Crystal & Symmetry & Method & Cohesive energy per atom [eV per atom] \\
\hline
Na2GaAlO4 & I-4 & AFQMC & 4.942 \\
LiH$_{3}$SO & #12 & AFQMC & 3.286 \\
Li$_{2}$AgPS$_{4}$ & #121 & AFQMC & 3.546 \\
ordered BeTe$_{0.25}$S$_{0.75}$ & #6 & AFQMC & 4.112 \\
LiSbO$_{2}$ & #15 & AFQMC & 4.186 \\
CsGaH$_{4}$ & #216 & AFQMC & 2.459 \\
AgCNS & #8 & AFQMC & 4.310 \\
SrB2C2 & I4/mcm & AFQMC & 6.094 \\